Simulation summary

Calculations on ordered Cd0.5Hg0.5S in #156 (uniaxial strain ∥ [0001]: -1%) with DFT-PBE yield a lowest zone-center optical phonon frequency (negative if imaginary) of 30.67 cm⁻¹. With DFT-PBEsol, we obtain for RuS2 in #205 (keeping the RuSe2 lattice) a lowest zone-center optical phonon frequency (negative if imaginary) of 133.0 cm⁻¹. Experimentally, unstrained KTaO3 (Pm-3m) has an electronic permittivity of 4.592. Experimentally, unstrained KTaO3 (cubic, Pm-3m) has a refractive index of 2.24 (single crystal, at 623 nm). With DFT-PBEsol, we obtain for KTaO3 in Pm-3m (-0.8% biaxial strain in the (001) plane) a lowest zone-center optical phonon frequency (negative if imaginary) of -44.94 cm⁻¹, an average ε_∞ of 5.525, a n_∞ (orientational average) of 2.351 and an optical anisotropy Δn (n_e − n_o) of 0.009. Calculations on NiPtSi in #156 with MACE-MPA-0 (machine-learned potential) yield a lowest zone-center optical phonon frequency (negative if imaginary) of 88.79 cm⁻¹. With DFT-PBE, we obtain for hcp Mg in #194 (at 2 GPa) a lowest zone-center optical phonon frequency (negative if imaginary) of 165.0 cm⁻¹. With WC, we obtain for InSb in #186 (keeping the GaSb lattice) a lowest zone-center optical phonon frequency (negative if imaginary) of -26.40 cm⁻¹. Calculations on CoCrO6Y2 in #187 with MACE-MPA-0 (machine-learned potential) yield a lowest zone-center optical phonon frequency (negative if imaginary) of 55.59 cm⁻¹. With MACE-MPA-0 (machine-learned potential), we obtain for wurtzite AlSb a lowest zone-center optical phonon frequency (negative if imaginary) of 52.93 cm⁻¹.